Crystal; Symmetry; System; Theory; Cell volume per atom [Å³ per atom]
SrMnSi2; I4/mmm; -; DFT (LDA); 19.8
zirconium tungsten carbide ZrWC; Ima2, no. 46; -; RPBE; 13.7
cesium gallium vanadium arsenide Cs₄GaVAs₄; I222, no. 23; -3.6% biaxial strain in the (010) plane; PET-OMat-S (machine-learned potential); 36.3
GaTlPAs; P3m1, no. 156; -; DFT (PBEsol); 24.8
MnSrCO₂; Pmmm, no. 47; -1% uniaxial strain along [100]; DFT (PBEsol); 11.2
intermetallic TaMoCo₄; F4̄3m, no. 216; -; EAM (force field); 13.0
LaSi2NbO8; I-4m2; +2.4% biaxial strain in the (100) plane; CHGNet 0.3.0+D3(BJ) (machine-learned potential); 12.4
Sn₂Si₃CGe₄; R3m, no. 160; -; GFN1-xTB (tight binding); 21.9